1. ligand-dissociation step Ru(cyclo[CCH₂CH₂CHCHCH₂CH₂CH])* ⟶ Ru* + cyclo[CCH₂CH₂CHCHCH₂CH₂CH]* at the Ru(0001) surface: r2SCAN+rVV10//rev-vdW-DF2 (remark: the same calculation in rev-vdW-DF2 missed its lab check; only an estimate, as no saddle converged) activation barrier from the adsorbed reactant 1.01 eV
2. reaction cyclo[C(CCH2)CHCHCHCH]* → cyclo[C(C)CHCHCHCH]* + CH2* on Ni-terminated δ-Ni2Si(100) (axes b < a < c): RPBE//rev-vdW-DF2 activation barrier from the adsorbed reactant 1.41 eV, energy of the transition state relative to the gas-phase reactant 0.05 eV
3. decomposition of surface-bound Mo(OH)Cl₄ to surface-bound MoOCl₄ and hydrogen adatom on Mo(110): optB88-vdW//rev-vdW-DF2 (remark: the same calculation in rev-vdW-DF2 missed its lab check; further bonds break past the saddle) activation barrier from the adsorbed reactant 0.87 eV
4. the reaction CH3CHC(O)CHCHCHC* → CH2CHC(O)CHCHCHC* + H* on Rh(111): r2SCAN+rVV10//rev-vdW-DF2 (remark: the same calculation in rev-vdW-DF2 missed its lab check; the slab's lower magnetic state isn't used) activation barrier from the adsorbed reactant 0.63 eV
5. reaction of adsorbed Mo(NH)F₃ to form adsorbed Mo(HF)NF₂ at the molybdenum/nitrogen-terminated (001) face of beta-phase Mo₂N: rev-vdW-DF2 (remark: this method missed its lab check) activation barrier from the adsorbed reactant 2.11 eV
6. reaction Hacac* → acac* + H* on Al/Rh-terminated RhAl(110), Hacac: acetylacetone (enol), acac: acetylacetonate: r2SCAN+rVV10//rev-vdW-DF2 (remark: the same calculation in rev-vdW-DF2 missed its lab check) activation barrier from the adsorbed reactant 0.40 eV, energy of the transition state relative to the gas-phase reactant -1.02 eV
7. bond-breaking step that turns adsorbed AlClI into adsorbed AlI plus chlorine adatom on Al/Ir-terminated IrAl(110): r2SCAN+rVV10//rev-vdW-DF2 (remark: the same calculation in rev-vdW-DF2 missed its lab check) activation barrier from the adsorbed reactant 0.75 eV
8. reaction Ti(CH3)2Cp2* → Ti(CH2)(CH3)Cp2* + H* on Si-terminated C49-TiSi2(021) (axes a < c < b): RPBE//rev-vdW-DF2 activation barrier from the adsorbed reactant 1.49 eV, energy of the transition state relative to the gas-phase reactant 1.49 eV
9. bond scission in SiHCl₂* yielding SiCl₂* + H* on hexagonal MoSi₂(101̄1) terminated by Si atoms: RPBE//rev-vdW-DF2 (remark: the saddle is mainly another motion than the bond's breaking) activation barrier from the adsorbed reactant 0.00 eV
10. CHNCH₂CH₂N(a) → NCH₂CH₂N(a) + CH(a), NiAl(110), Al/Ni termination: rev-vdW-DF2 (remark: this method missed its lab check) activation barrier from the adsorbed reactant 1.04 eV
11. elementary step HCN* + * → CN* + H* on Al₃Ta(110) with Al termination: r2SCAN+rVV10//rev-vdW-DF2 (remark: the same calculation in rev-vdW-DF2 missed its lab check) activation barrier from the adsorbed reactant 1.08 eV, energy of the transition state relative to the gas-phase reactant -0.30 eV
12. CHOH* → CH* + OH* on Si-terminated CoSi₂(111): r2SCAN+rVV10//rev-vdW-DF2 (remark: the same calculation in rev-vdW-DF2 missed its lab check) activation barrier from the adsorbed reactant 0.51 eV
13. elementary step *SiH₃N(C(CH₃)(NCH(CH₃)₂))(CH(CH₃)₂) → *SiH₂N(C(CH₃)(NCH(CH₃)₂))(CH(CH₃)₂) + *H on the Ni/Si termination of NiSi(111): RPBE//rev-vdW-DF2 (remark: the reactant is unbound in this method, so this means little) activation barrier from the adsorbed reactant 0.35 eV
14. elementary step cyclo-CH(SiI)CHCHCHCH* → (Cp)* + SiI* on the Si termination of PtSi(011) (cell axes b < a < c): RPBE//rev-vdW-DF2 activation barrier from the adsorbed reactant 0.59 eV
15. W(OH)F₄(ads) → WOF₄(ads) + H(ads) on Si-terminated tetragonal WSi₂(112): optB88-vdW//rev-vdW-DF2 (remark: the same calculation in rev-vdW-DF2 missed its lab check) activation barrier from the adsorbed reactant 1.43 eV
16. elementary step c-(CCHCHCHCH)* → CHCHCHCCH* on the silicon-terminated IrSi(011) surface (cell with b < a < c): rev-vdW-DF2 (remark: this method missed its lab check; the barrier may be too low, as DFT didn't follow the whole path) activation barrier from the adsorbed reactant 1.06 eV
17. the reaction cyclo[CH(SiCl2)CHCHCHCH]* → cyclo[CH(SiCl)CHCHCHCH]* + Cl* on Ru/Si-terminated CsCl-type RuSi(110): r2SCAN+rVV10//rev-vdW-DF2 (remark: the same calculation in rev-vdW-DF2 missed its lab check) activation barrier from the adsorbed reactant 0.72 eV
18. surface decomposition of CCN* to C2* + N* on the Al termination of θ-CuAl₂(001): r2SCAN+rVV10//rev-vdW-DF2 (remark: the same calculation in rev-vdW-DF2 missed its lab check) activation barrier from the adsorbed reactant 1.83 eV
19. decomposition of surface-bound SiSiSi to surface-bound Si₂ and silicon adatom on Ir(111): r2SCAN+rVV10//rev-vdW-DF2 (remark: the same calculation in rev-vdW-DF2 missed its lab check; an adsorbate's atoms are at most weakly bonded to each other; the barrier may be too low, as DFT didn't follow the whole path; a reactant or product has no intact minimum) activation barrier from the adsorbed reactant 0.42 eV
20. the reaction Ta((CH3)3CNH)N* → TaN* + (CH3)3CNH* on N-terminated ε-TaN(10-11): r2SCAN+rVV10//rev-vdW-DF2 (remark: the same calculation in rev-vdW-DF2 missed its lab check; an earlier saddle may be higher) activation barrier from the adsorbed reactant 0.77 eV
21. CH₂NH₂* dissociation into CH₂* and NH₂* on W(110): r2SCAN+rVV10//rev-vdW-DF2 (remark: the same calculation in rev-vdW-DF2 missed its lab check) activation barrier from the adsorbed reactant 0.78 eV
22. Ru(CO)₃* → Ru(CO)₂* + CO* on Al-terminated RuAl(100): r2SCAN+rVV10//rev-vdW-DF2 (remark: the same calculation in rev-vdW-DF2 missed its lab check) activation barrier from the adsorbed reactant 1.76 eV
23. Ti(C₂H₅)F₃* → TiF₃* + C₂H₅* on Al-terminated Al₃Ti(110): optB88-vdW//rev-vdW-DF2 (remark: the same calculation in rev-vdW-DF2 missed its lab check) activation barrier from the adsorbed reactant 0.99 eV
24. reaction AlH(N(CH3)2)2* → AlH(N(CH3)2)* + N(CH3)2* on Al/Sc-terminated Al3Sc(111): RPBE//rev-vdW-DF2 activation barrier from the adsorbed reactant 0.81 eV, energy of the transition state relative to the gas-phase reactant -0.12 eV